| Formula | System | Functional | Remark | Oxygen-17 quadrupolar coupling C_Q [MHz] |
|---|---|---|---|---|
| amorphous InGaZnO4 | O atom (bonded to 2 In, 1 Ga and 1 Zn; to 1 In, 1 Ga and 1 Zn without the defect; 3.51 Å from the defect) at an O vacancy (charge +2; the missing O was bonded to 1 In, 1 Ga and 2 Zn; nearest metals Zn at 1.9 Å, Ga at 2.1 Å, Zn at 2.5 Å, In at 3.0 Å and Ga at 3.1 Å) | HSE06 on r2SCAN geometries | such values missed their lab check; a learned potential made the glass; the sign means little, as η is near 1 | -3.25 |